Computed values

We ran DFT-r2SCAN on CmMnAsO (space group P4/nmm) and found that its computed Eg^dir is 1.08 eV.

We ran DFT-r2SCAN on Mn2TiS4 (space group Imma) and found that its magnetic moment per atom is 0.0 μ_B/atom.

When HoCoC2 (space group Amm2) is calculated with DFT-r2SCAN, the 11 component of the elastic stiffness tensor in Voigt notation is 241 GPa, the 12 component of the elastic stiffness tensor in Voigt notation is 82.7 GPa, the 13 component of the elastic stiffness tensor in Voigt notation is 102 GPa, the 22 component of the elastic stiffness tensor in Voigt notation is 425 GPa, the 23 component of the elastic stiffness tensor in Voigt notation is 185 GPa and the 33 component of the elastic stiffness tensor in Voigt notation is 353 GPa.

When MgNb2O4 (space group Pbcm) is calculated with DFT-r2SCAN, the 4d orbital population per Nb atom (occupied states) is 3.3, the centroid of the occupied Nb 4d PDOS (E_VBM = 0) is -3.85 eV, the 2p orbital population per O atom (occupied states) is 5.0 and the centroid of the occupied O 2p PDOS (E_VBM = 0) is -5.68 eV.

When orthorhombic Ru4 Ta3 Zn1 (space group Pmmm) is calculated with DFT-r2SCAN, the C_abs/V of a small sphere in water (400–700 nm) is 7.1 μm²/μm³ and the C_abs/V of a small sphere in water (700–1350 nm) is 3.8 μm²/μm³.

When tetragonal Hf1 O1 Sc2 Zr1 (space group P4/mmm) is calculated with DFT-r2SCAN, the imaginary part of the interband dielectric function at 0.5 eV is 89, the imaginary part of the interband dielectric function at 0.75 eV is 43, the imaginary part of the interband dielectric function at 1 eV is 30, the imaginary part of the interband dielectric function at 1.25 eV is 24, the imaginary part of the interband dielectric function at 1.5 eV is 27 and the imaginary part of the interband dielectric function at 2 eV is 18.

We ran r2SCAN+rVV10 on monoclinic C10H12N2O6SZn (space group C2/c) and found that its computed Eg^dir is 3.26 eV.

We ran DFT-r2SCAN on orthorhombic Ba2 Eu2 O8 Pt1 Zn1 (space group Pnma) and found that its E_hull is 0.0 meV atom⁻¹, its E_coh is 5.16 eV per atom, its calculated density is 7.99 g/cc and its formation enthalpy with spin-orbit coupling is -2.436 eV per atom.

When YMgCu2Ga2 (space group P-3m1) is calculated with DFT-r2SCAN, the imaginary part of the interband dielectric function at 3 eV is 11 and the imaginary part of the interband dielectric function at 5 eV is 9.4.

When Ca2PdPt4Sb3 (space group P-4m2) is calculated with DFT-r2SCAN, the hyperbolic bandwidth is 0.00 eV and the average imaginary part of the interband relative permittivity (800–2500 nm) is 25.

When monoclinic Ag7 Ga3 Zn2 (space group P2/m) is calculated with DFT-r2SCAN, the unscreened Drude plasma frequency ħω_p is 6.51 eV, the minimum unscreened ħω_p over polarizations is 6.19 eV, the lowest plasmon energy ħω_pl is 9.91 eV, the plasmonic figure of merit −ε′/ε″ at 633 nm is 1.6, the solar-weighted absorptance of an optically thick sample is 19 % and the VLT (10 nm film) is 25 %.

When monoclinic Ca8 Ga1 Mg2 (space group C2/m) is calculated with DFT-r2SCAN, the resistivity–mean free path product along the worst axis is 33.4 ×10⁻¹⁶ Ω m² and the spin polarisation of the current is -30 %.

We ran DFT-r2SCAN on trigonal Cd2 Li1 Yb3 (space group P-3m1) and found that its imaginary part of the interband dielectric function at 0.5 eV is 86, its imaginary part of the interband dielectric function at 0.75 eV is 51, its imaginary part of the interband dielectric function at 1 eV is 29, its imaginary part of the interband dielectric function at 1.25 eV is 18, its imaginary part of the interband dielectric function at 1.5 eV is 12 and its imaginary part of the interband dielectric function at 2 eV is 7.6.

We ran DFT-r2SCAN on Hf6PtTe2 (space group P-62m) and found that its computed electronic band gap Eg with SOC included is 0.00 eV.

We ran DFT-r2SCAN on Mg12Ag6Al (space group R-3) and found that its resistivity–mean free path product along the worst axis is 14.7 ×10⁻¹⁶ Ω m².

We ran DFT-r2SCAN on 193Ir Mössbauer spectroscopy of hexagonal calcium iridate (CaIrO3) (space group P6_322) and found that its Ir Mössbauer isomer shift with respect to iridium metal is -0.95 mm/s.